{"formula": "gaseous RuEt(CO)2", "case": "name: dicarbonyl(ethyl)ruthenium", "xc": "ωB97M-V//ωB97X-D3(BJ)", "remark": "not checked against measurements", "vertical IE [eV]": 8.34, "adiabatic ionization energy [eV]": 6.99, "anion VDE [eV]": 1.73}